Calculated properties

We ran r2SCAN meta-GGA on MgMn2B2 (space group P4/mbm, No. 127) and found that its E_form is -0.08 eV/atom. We ran r2SCAN meta-GGA on RbBa2Nb3O10 (space group Amm2, No. 38) and found that its E_form is -3.01 eV/atom. When Hf2Re3Rh (space group P63/mmc) is calculated with r2SCAN meta-GGA, the E_form is -0.50 eV/atom. When CaBiO2Br (space group P21/m, No. 11) is calculated with r²SCAN+rVV10, the E_form is -2.16 eV/atom. We ran HSE06 hybrid DFT on CsKHfF6 (space group P3m1, No. 156) and found that its E_form is -3.56 eV/atom. When PuHg2 (space group P6/mmm, No. 191) is calculated with HSE06 hybrid DFT, the E_form is -0.46 eV/atom. When Zn2NBr (space group Pna21, No. 33) is calculated with HSE06 hybrid DFT, the E_form is -0.47 eV/atom. We ran r²SCAN+rVV10 on Ba2H2O (space group Pnma) and found that its E_form is -1.37 eV/atom. We ran DFT (PBE) on Y7As3 (space group P63mc, No. 186) and found that its E_form is -0.90 eV/atom. We ran HSEsol on NaAgS (space group Pnma, No. 62) and found that its E_form is -0.70 eV/atom. When NiTa3S6 (space group Cm, No. 8) is calculated with r2SCAN meta-GGA, the E_form is -1.14 eV/atom. We ran r2SCAN meta-GGA on palladium antimonide (space group P213, No. 198) and found that its E_form is -0.19 eV/atom. We ran r2SCAN meta-GGA on sodium antimonate (space group C2/m, No. 12) and found that its E_form is -1.69 eV/atom. When ZnNiF4 (space group Cmmm, No. 65) is calculated with r²SCAN+U, the E_form is -2.46 eV/atom. When half-Heusler LiCaAs (space group F-43m) is calculated with r²SCAN+rVV10, the E_form is -1.13 eV/atom. We ran r2SCAN meta-GGA on MgMnN2 (space group Pnma, No. 62) and found that its E_form is -0.64 eV/atom. When Li2CaHfF8 (space group I-4, No. 82) is calculated with HSE06 hybrid DFT, the E_form is -3.73 eV/atom. We ran DFT (PBE) on cubic Mn3Sb and found that its E_form is 0.12 eV/atom. When Cr4O5(OH)3 (space group Pm, No. 6) is calculated with PBE+U, the E_form is -1.95 eV/atom. We ran r2SCAN meta-GGA on NiAuZn2 (space group Fm-3m, No. 225) and found that its E_form is -0.18 eV/atom. When TlCu3S2 (C2/m) is measured, the formation enthalpy is -159.2 kJ/mol (298 K, EMF). We ran HSE06 hybrid DFT on TlCu3S2 (space group R-3m, No. 166) and found that its E_form is -0.32 eV/atom. When WBe2C2 (space group P63/mmc, No. 194) is calculated with r²SCAN+rVV10, the E_form is -0.23 eV/atom. We ran r²SCAN+rVV10 on Cs2CdPdBr6 (space group Fm-3m, No. 225) and found that its E_form is -1.26 eV/atom. We ran r²SCAN+rVV10 on EuGeF6 (space group R-3m, No. 166) and found that its E_form is -3.32 eV/atom. When MnSiO4 (space group Cmmm, No. 65) is calculated with r²SCAN+U, the E_form is -2.39 eV/atom. When RbLuS2 (space group R-3m) is calculated with DFT (PBE), the E_form is -1.82 eV/atom. When Mg2NiIr (space group Fm-3m, No. 225) is calculated with r2SCAN meta-GGA, the E_form is -0.25 eV/atom. We ran r2SCAN meta-GGA on Sr5PtCdTl (space group Fmmm, No. 69) and found that its E_form is -0.49 eV/atom. We ran DFT (PBE) on BeAlB (space group P-62m) and found that its E_form is 0.05 eV/atom. We ran r2SCAN meta-GGA on BaBC3N3 (space group R-3c, No. 167) and found that its E_form is -0.33 eV/atom. We ran r²SCAN+rVV10 on LiAg3TiTe4 (space group P-43m, No. 215) and found that its E_form is -0.48 eV/atom. When Ti2CH2 (space group P-3m1, No. 164) is calculated with r2SCAN meta-GGA, the E_form is -0.84 eV/atom.